formula	symmetry	case	experiment	functional	remark	surface energy [J m⁻²]
Nb	Im-3m	(111) surface, 7.5 Å film	Nb (Im-3m): mean surface energy = 2.1 J/m² (high temperature, printed temperature unit doubtful)	PBEsol	doubtful: it includes the strain energy of another functional's geometry	2.7
FePd(10-10) surface	P6<sub>3</sub>/mmc, No. 194	4.6 Å thick film	-	MEAM (force field)	-	1.8
Hf3CN2	I4/mmm	(001) surface, 6.9 Å film	-	PBE	-	1.3
alpha-TeO<sub>2</sub>(001) surface	-	5.6 Å thick film	-	PBE+D3	doubtful: it includes the strain energy of another functional's geometry	1.0